harmonic transition-state theory on optB88-vdW//rev-vdW-DF2 predicts that the elementary step CH3CH2CH2* → CH3CH2CH* + H* on the Al/Cu-terminated θ-CuAl2(101) surface (remark: the same calculation in rev-vdW-DF2 missed its lab check on barriers) has a log10(k1/s⁻¹), forward step, T = 200 °C of -0.3, a log10(k1/s⁻¹), forward step, T = 300 °C of 2.0, a log10(k1/s⁻¹), forward step, T = 400 °C of 3.6 and a common logarithm of the rate constant of the back reaction in s⁻¹ per site, at 300 °C and unit coverages of 6.5.
harmonic transition-state theory on optB88-vdW//rev-vdW-DF2 gives the splitting of surface-bound N2H4 into 2 surface-bound NH2 fragments on ruthenium(0001) with a pre-existing chlorine coverage of 5.9 atoms per nm² (simulation cell of 1.02 nm² in the surface plane) (remark: the same calculation in rev-vdW-DF2 missed its lab check on clean surfaces' barriers) a log10(k1/s⁻¹), forward step, T = 200 °C of 9.3, a log10(k1/s⁻¹), forward step, T = 300 °C of 10.0, a log10(k1/s⁻¹), forward step, T = 400 °C of 10.5 and a common logarithm of the rate constant of the back reaction in s⁻¹ per site, at 300 °C and unit coverages of -0.5.
harmonic transition-state theory on rev-vdW-DF2 gives RuCl4* → RuCl3* + Cl* over RuSi(110) in the CsCl structure type, Ru/Si-terminated, carrying 7.2 CH3/nm² (simulation cell of 0.97 nm² in the surface plane) (remark: this method missed its lab check on clean surfaces' barriers; the surface itself rearranges; the layer rearranges into a higher form than its reference, and a lower one may exist; the saddle has no imaginary mode on a rigid slab; may be too fast, as any rise to the separated fragments isn't counted) a log10(k1/s⁻¹), forward step, T = 200 °C of 4.2, a log10(k1/s⁻¹), forward step, T = 300 °C of 5.6 and a log10(k1/s⁻¹), forward step, T = 400 °C of 6.6.
harmonic transition-state theory on r²SCAN+rVV10//rev-vdW-DF2 predicts that the reaction Si3H8* + F* → SiH3SiH2SiH2* + HF* on Si-terminated tetragonal WSi2(112) precovered with 14.5 F per nm² (simulation cell of 1.24 nm² in the surface plane) (remark: the same calculation in rev-vdW-DF2 missed its lab check on clean surfaces' barriers; the surface itself rearranges; the layer rearranges into a lower form than its reference; the layer has a lower arrangement that the search missed; may include a further rebuilding of the surface) has a common logarithm of the rate constant of the forward reaction in s⁻¹ per site, at 200 °C and unit coverages of -8.8, a common logarithm of the rate constant of the forward reaction in s⁻¹ per site, at 300 °C and unit coverages of -5.2 and a common logarithm of the rate constant of the forward reaction in s⁻¹ per site, at 400 °C and unit coverages of -2.6.
harmonic transition-state theory on RPBE//rev-vdW-DF2 predicts that MoCl4(ads) → MoCl3(ads) + Cl(ads) on Mo(321) at a CO precoverage of 7.2 nm⁻² (simulation cell of 1.11 nm² in the surface plane) (remark: the layer rearranges into a higher form than its reference, and a lower one may exist; only an estimate, as no saddle converged; may be too fast, as any rise to the separated fragments isn't counted; further bonds break past the saddle) has a log10(k1/s⁻¹), forward step, T = 200 °C of 11.0, a log10(k1/s⁻¹), forward step, T = 300 °C of 11.3, a log10(k1/s⁻¹), forward step, T = 400 °C of 11.5 and a log10 of the reactive sticking probability at 300 °C, assuming no blocking by the layer of 0.0.
harmonic transition-state theory on optB88-vdW//rev-vdW-DF2 gives the reaction CH2NH* → CH2* + NH* on Co/Si-terminated CoSi2(110) (remark: the same calculation in rev-vdW-DF2 missed its lab check on barriers) a log10(k1/s⁻¹), forward step, T = 200 °C of 3.2, a log10(k1/s⁻¹), forward step, T = 300 °C of 4.9, a log10(k1/s⁻¹), forward step, T = 400 °C of 6.1, a common logarithm of the rate constant of the back reaction in s⁻¹ per site, at 300 °C and unit coverages of -2.1 and a log10 of the fraction of gas-phase collisions with the surface that lead to reaction at 300 °C of 0.0.
harmonic transition-state theory on rev-vdW-DF2 gives iodine loss from adsorbed MoOI4 (MoOI4* → MoOI3* + I*) on the Mo/Si-terminated (110) slab of tetragonal MoSi2 (remark: this method missed its lab check on barriers) a log10(k1/s⁻¹), forward step, T = 200 °C of 10.7, a log10(k1/s⁻¹), forward step, T = 300 °C of 11.0, a log10(k1/s⁻¹), forward step, T = 400 °C of 11.3, a common logarithm of the rate constant of the back reaction in s⁻¹ per site, at 300 °C and unit coverages of 5.8 and a log10 of the fraction of gas-phase collisions with the surface that lead to reaction at 300 °C of 0.0.
harmonic transition-state theory on optB88-vdW//rev-vdW-DF2 predicts that the dissociation step *Al(C2H5)3 → *Al(C2H5)2 + *C2H5 on the (110) facet of CoAl terminated by both Al and Co (remark: the same calculation in rev-vdW-DF2 missed its lab check on barriers; no saddle, as the path falls straight to the products) has a log10(k1/s⁻¹), forward step, T = 200 °C of 12.4, a log10(k1/s⁻¹), forward step, T = 300 °C of 12.4, a log10(k1/s⁻¹), forward step, T = 400 °C of 12.4 and a common logarithm of the rate constant of the back reaction in s⁻¹ per site, at 300 °C and unit coverages of 8.7.
harmonic transition-state theory on r²SCAN+rVV10//rev-vdW-DF2 predicts that CH3C(CH2)2NH2* → CH3C(CH)(CH2)NH2* + H* on Pt(111) (remark: the same calculation in rev-vdW-DF2 missed its lab check on barriers) has a log10(k1/s⁻¹), forward step, T = 200 °C of 1.0, a log10(k1/s⁻¹), forward step, T = 300 °C of 3.1, a log10(k1/s⁻¹), forward step, T = 400 °C of 4.6 and a common logarithm of the rate constant of the back reaction in s⁻¹ per site, at 300 °C and unit coverages of 6.8.
harmonic transition-state theory on rev-vdW-DF2 predicts that Si3H8* → SiH3SiHSiH3* + H* on Co/Si-terminated CoSi(100) with 3.2 Me-amd per nm² (1.56 nm² cell, Me-amd: N,N'-dimethylacetamidinate) (remark: this method missed its lab check on clean surfaces' barriers; it may split as it lands; the layer has a lower arrangement that the search missed; the barrier may be far too high, as the path may not begin at the reactant's lowest pose) has a log10(k1/s⁻¹), forward step, T = 200 °C of -1.1, a log10(k1/s⁻¹), forward step, T = 300 °C of 1.0 and a log10(k1/s⁻¹), forward step, T = 400 °C of 2.5.
harmonic transition-state theory on RPBE//rev-vdW-DF2 gives the surface reaction SiF3N(CH3)2(a) → N(CH3)2(a) + SiF3(a) on NiSi(010) terminated by both Ni and Si atoms (cell with b < a < c) (remark: the reactant is unbound in this method, so this means little) a log10(k1/s⁻¹), forward step, T = 200 °C of 8.6, a log10(k1/s⁻¹), forward step, T = 300 °C of 9.2 and a log10(k1/s⁻¹), forward step, T = 400 °C of 9.6.
harmonic transition-state theory on optB88-vdW//rev-vdW-DF2 predicts that CH2C(OH)CHCO* → CH2C(O)CHCO* + H* on Rh(100) (remark: the same calculation in rev-vdW-DF2 missed its lab check on barriers) has a log10(k1/s⁻¹), forward step, T = 200 °C of 9.4, a log10(k1/s⁻¹), forward step, T = 300 °C of 10.0, a log10(k1/s⁻¹), forward step, T = 400 °C of 10.5, a common logarithm of the rate constant of the back reaction in s⁻¹ per site, at 300 °C and unit coverages of 4.2 and a log10 of the fraction of gas-phase collisions with the surface that lead to reaction at 300 °C of 0.0.
harmonic transition-state theory on RPBE//rev-vdW-DF2 gives the reaction Ni(CH3CH(CH2)CH3)Cl* → NiCl* + CH3CH(CH2)CH3* on Al-terminated NiAl(100) (remark: the saddle has no imaginary mode on a rigid slab) a log10(k1/s⁻¹), forward step, T = 200 °C of 8.7, a log10(k1/s⁻¹), forward step, T = 300 °C of 9.4, a log10(k1/s⁻¹), forward step, T = 400 °C of 9.9 and a common logarithm of the rate constant of the back reaction in s⁻¹ per site, at 300 °C and unit coverages of 5.6.
harmonic transition-state theory on rev-vdW-DF2 predicts that dissociation of adsorbed SiH3CH3 into SiH2CH3* and H* on Si-terminated Mo3Si(110) bearing 3.0 CO per nm² (simulation cell of 1.35 nm² in the surface plane) (remark: this method missed its lab check on clean surfaces' barriers) has a log10(k1/s⁻¹), forward step, T = 200 °C of 11.0, a log10(k1/s⁻¹), forward step, T = 300 °C of 11.3, a log10(k1/s⁻¹), forward step, T = 400 °C of 11.5, a common logarithm of the rate constant of the back reaction in s⁻¹ per site, at 300 °C and unit coverages of 10.2 and a log10 of the reactive sticking probability at 300 °C, assuming no blocking by the layer of 0.0.
harmonic transition-state theory on RPBE//rev-vdW-DF2 predicts that the reaction AlH(CH3)2Cl(a) + Cu(a) → Al(CH3)2Cl(a) + CuH(a) on Al/Cu-terminated (001) η2-CuAl (axis setting b < c < a) (remark: the saddle is only one stage's, and another may be higher; DFT didn't follow the whole path) has a common logarithm of the rate constant of the forward reaction in s⁻¹ per site, at 200 °C and unit coverages of 5.8, a common logarithm of the rate constant of the forward reaction in s⁻¹ per site, at 300 °C and unit coverages of 6.9, a common logarithm of the rate constant of the forward reaction in s⁻¹ per site, at 400 °C and unit coverages of 7.7 and a common logarithm of the rate constant of the back reaction in s⁻¹ per site, at 300 °C and unit coverages of 4.7.
harmonic transition-state theory on rev-vdW-DF2 gives the elementary step CHCCHCHCC* → CCHCHCC* + CH* on the Al-terminated D0₂₃-ZrAl3(110) slab (remark: this method missed its lab check on barriers) a log10(k1/s⁻¹), forward step, T = 200 °C of 2.2, a log10(k1/s⁻¹), forward step, T = 300 °C of 4.1, a log10(k1/s⁻¹), forward step, T = 400 °C of 5.5 and a common logarithm of the rate constant of the back reaction in s⁻¹ per site, at 300 °C and unit coverages of 4.2.
harmonic transition-state theory on RPBE//rev-vdW-DF2 gives NiCl2* + Al* → AlCl* + NiCl* on Al-terminated Ni2Al3(10-11) (remark: the saddle is only one stage's, and another may be higher; DFT didn't follow the whole path) a common logarithm of the rate constant of the forward reaction in s⁻¹ per site, at 200 °C and unit coverages of 3.7, a common logarithm of the rate constant of the forward reaction in s⁻¹ per site, at 300 °C and unit coverages of 5.3, a common logarithm of the rate constant of the forward reaction in s⁻¹ per site, at 400 °C and unit coverages of 6.4 and a common logarithm of the rate constant of the back reaction in s⁻¹ per site, at 300 °C and unit coverages of 3.5.
harmonic transition-state theory on RPBE//rev-vdW-DF2 predicts that the reaction SiH3N(CH3)2* → N(CH3)2* + SiH3* on Si-terminated TaSi2(10-12) precovered with 3.9 N(CH3)2 per nm² (simulation cell of 1.53 nm² in the surface plane) (remark: an adsorbed state may be short-lived; it may split as it lands; the barrier may be far too high, as the path may not begin at the reactant's lowest pose; the layer rearranges into a higher form than its reference, and a lower one may exist; a lower path, on which other bonds change too, may exist; may be too fast, as any rise to the separated fragments isn't counted; the reactant is unbound in this method, so this means little) has a log10(k1/s⁻¹), forward step, T = 200 °C of -10.7, a log10(k1/s⁻¹), forward step, T = 300 °C of -7.1 and a log10(k1/s⁻¹), forward step, T = 400 °C of -4.6.
harmonic transition-state theory on optB88-vdW//rev-vdW-DF2 gives the reaction AlH3(N(CH3)3)* → AlH2(N(CH3)3)* + H* on Al-terminated γ-TiAl(110) precovered with 8.8 Cl per nm² (1.37 nm² cell) (remark: the same calculation in rev-vdW-DF2 missed its lab check on clean surfaces' barriers; the surface itself rearranges; the layer rearranges into a lower form than its reference; an adsorbed state may be short-lived; it may split as it lands; the layer has a lower arrangement that the search missed; counts from the reactant's rearranged layer; the search may have missed a lower arrangement of the layer; may include a further rebuilding of the surface; the layer is metastable; no saddle, as the path falls straight to the products; may be too fast, as any rise to the separated fragments isn't counted) a log10(k1/s⁻¹), forward step, T = 200 °C of 8.1, a log10(k1/s⁻¹), forward step, T = 300 °C of 8.8 and a log10(k1/s⁻¹), forward step, T = 400 °C of 9.3.
harmonic transition-state theory on RPBE//rev-vdW-DF2 gives the reaction HfNF2* → HfNF* + F* on Hf/N-terminated HfN(100) a log10(k1/s⁻¹), forward step, T = 200 °C of 1.2, a log10(k1/s⁻¹), forward step, T = 300 °C of 3.3, a log10(k1/s⁻¹), forward step, T = 400 °C of 4.8 and a common logarithm of the rate constant of the back reaction in s⁻¹ per site, at 300 °C and unit coverages of 4.0.
harmonic transition-state theory on rev-vdW-DF2 gives the surface reaction Ir(acac)(CO)2* → Ir(CH3C(O)CC(CH3)O)(CO)2* + H* on the Ir(211) surface carrying 2.2 preadsorbed Si per square nanometre (1.82 nm² cell, acac: acetylacetonate) (remark: this method missed its lab check on clean surfaces' barriers; may be too fast, as any rise to the separated fragments isn't counted) a log10(k1/s⁻¹), forward step, T = 200 °C of 8.8, a log10(k1/s⁻¹), forward step, T = 300 °C of 9.9, a log10(k1/s⁻¹), forward step, T = 400 °C of 10.7 and a log10 of the fraction of gas-phase collisions with the surface that lead to reaction at 300 °C of 0.0.
harmonic transition-state theory on r²SCAN+rVV10//rev-vdW-DF2 predicts that dissociation of adsorbed cyclo[C(CH3)(SiH)CHCHCHCH] into adsorbed MeCp and adsorbed SiH on Si-terminated HfSi(210), with axes b < c < a (remark: the same calculation in rev-vdW-DF2 missed its lab check on barriers) has a log10(k1/s⁻¹), forward step, T = 200 °C of 6.5, a log10(k1/s⁻¹), forward step, T = 300 °C of 7.7, a log10(k1/s⁻¹), forward step, T = 400 °C of 8.5 and a common logarithm of the rate constant of the back reaction in s⁻¹ per site, at 300 °C and unit coverages of 3.4.
harmonic transition-state theory on r²SCAN+rVV10//rev-vdW-DF2 gives the reaction AlH3(N(CH3)3)* → AlH3* + N(CH3)3* on Al-terminated Al3Ta(110) precovered with 7.2 Cl per nm² (simulation cell of 1.4 nm² in the surface plane) (remark: the same calculation in rev-vdW-DF2 missed its lab check on clean surfaces' barriers; the surface itself rearranges; an adsorbed state may be short-lived; the layer has a lower arrangement that the search missed; may include a further rebuilding of the surface; may be too fast, as any rise to the separated fragments isn't counted; further bonds break past the saddle) a log10(k1/s⁻¹), forward step, T = 200 °C of -1.0, a log10(k1/s⁻¹), forward step, T = 300 °C of 1.7 and a log10(k1/s⁻¹), forward step, T = 400 °C of 3.5.
harmonic transition-state theory on RPBE//rev-vdW-DF2 gives the reaction MoOI4* → MoOI3* + I* on Si-terminated Mo5Si3(110) a log10(k1/s⁻¹), forward step, T = 200 °C of 12.0, a log10(k1/s⁻¹), forward step, T = 300 °C of 12.1, a log10(k1/s⁻¹), forward step, T = 400 °C of 12.1, a common logarithm of the rate constant of the back reaction in s⁻¹ per site, at 300 °C and unit coverages of 1.3 and a log10 of the fraction of gas-phase collisions with the surface that lead to reaction at 300 °C of 0.0.
harmonic transition-state theory on optB88-vdW//rev-vdW-DF2 predicts that the reaction Ti(N(CH3)2)Cl2* → Ti(N(CH3)2)Cl* + Cl* on Si/Ti-terminated Ti5Si3(0001) (remark: the same calculation in rev-vdW-DF2 missed its lab check on barriers; the program warned about an electronic state) has a log10(k1/s⁻¹), forward step, T = 200 °C of 7.9, a log10(k1/s⁻¹), forward step, T = 300 °C of 8.7, a log10(k1/s⁻¹), forward step, T = 400 °C of 9.3 and a common logarithm of the rate constant of the back reaction in s⁻¹ per site, at 300 °C and unit coverages of 5.4.
harmonic transition-state theory on r²SCAN+rVV10//rev-vdW-DF2 gives *Al(C2H5)3 + *RuCl2(CO)3 → *Al(C2H5)3Cl + *RuCl(CO)3 on the mixed Al/Ru-terminated RuAl(110) surface (remark: the same calculation in rev-vdW-DF2 missed its lab check on barriers; the barrier may be too low, as DFT didn't follow the whole path; the slab's lower magnetic state isn't used) a common logarithm of the rate constant of the forward reaction in s⁻¹ per site, at 200 °C and unit coverages of -0.7, a common logarithm of the rate constant of the forward reaction in s⁻¹ per site, at 300 °C and unit coverages of 1.7 and a common logarithm of the rate constant of the forward reaction in s⁻¹ per site, at 400 °C and unit coverages of 3.3.
harmonic transition-state theory on optB88-vdW//rev-vdW-DF2 predicts that the reaction Ta((CH3)3CN)(N(CH3)2)(NH)* + H* → Ta((CH3)3CN)(NH)* + HN(CH3)2* on N-terminated ε-TaN(10-11) (remark: the same calculation in rev-vdW-DF2 missed its lab check on barriers; the saddle is only one stage's, and another may be higher; DFT didn't follow the whole path) has a common logarithm of the rate constant of the forward reaction in s⁻¹ per site, at 200 °C and unit coverages of -14.0, a common logarithm of the rate constant of the forward reaction in s⁻¹ per site, at 300 °C and unit coverages of -9.2, a common logarithm of the rate constant of the forward reaction in s⁻¹ per site, at 400 °C and unit coverages of -5.8 and a common logarithm of the rate constant of the back reaction in s⁻¹ per site, at 300 °C and unit coverages of 2.4.
harmonic transition-state theory on rev-vdW-DF2 predicts that the reaction Ti(CH3)(Cp)* → Ti(Cp)* + CH3* on Si/Ti-terminated C54-TiSi2(131) (axes a < b < c) (remark: this method missed its lab check on barriers) has a log10(k1/s⁻¹), forward step, T = 200 °C of 2.2, a log10(k1/s⁻¹), forward step, T = 300 °C of 4.1, a log10(k1/s⁻¹), forward step, T = 400 °C of 5.5 and a common logarithm of the rate constant of the back reaction in s⁻¹ per site, at 300 °C and unit coverages of 9.9.